{"compound": "VW7", "space_group": "No. 123", "method": "DFT-r2SCAN", "crystallographic density D_x [g/cm^3]": 17.83, "mean distance to the closest neighbouring atom [Å]": 2.720, "a-axis length [Å]": 4.447, "c [Å]": 6.299, "average distance from the V site to its 8 nearest neighbors [Å]": 2.715}
{"compound": "Ga2AlN2As", "space_group": "No. 156", "method": "vdW-DF-cx", "mean density of states in a window of roughly ±0.2 eV centred on E_F [states/eV per atom]": 0.157}
{"compound": "Sr2TaNO3", "space_group": "No. 63", "method": "DFT-r2SCAN", "theoretical direct gap E_g,dir [eV]": 1.395}
{"compound": "KLiSO4", "space_group": "No. 216", "method": "vdW-DF2", "remark": "without LO-TO splitting", "top zone-centre optical mode [cm-1]": 1020}
{"compound": "cubic antiperovskite Na3OI", "method": "DFT-PBEsol", "formation energy [eV per atom]": -1.34}
{"compound": "ordered Hg0.5Zn0.5Se", "space_group": "No. 122", "method": "GW (G₀W₀@r2SCAN)", "theoretical bandgap energy [eV]": 0.84}
{"compound": "Ta3MoRu4Au4", "space_group": "No. 44", "method": "DFT-r2SCAN", "formation energy [eV per atom]": -0.09}
{"compound": "Al6PAs5", "space_group": "C222", "method": "DFT-PBEsol", "atomic volume [Å³/atom]": 22.4}
{"compound": "NaGeSb", "space_group": "No. 186", "method": "DFT (LDA)", "formation energy [eV per atom]": -0.18}
{"compound": "CdBi2Te2Se2", "space_group": "No. 5", "method": "DFT (LDA)", "formation energy [eV per atom]": -0.15}
{"compound": "TiV5Sn2", "space_group": "No. 115", "method": "PET-OMat-S (machine-learned potential)", "elastic tensor component C44 [GPa]": 17.28, "isotropic Poisson ratio (VRH)": 0.404, "polycrystalline longitudinal sound velocity [km/s]": 4.840, "transverse sound velocity v_t of the polycrystalline aggregate [km/s]": 1.940, "θ_D from the mean sound velocity [K]": 261.0}
{"compound": "ordered Cs1.5Rb0.5LiP", "space_group": "No. 6", "method": "DFT-PBEsol", "lowest ω_opt(Γ) (< 0 if imaginary) [cm-1]": 38.40}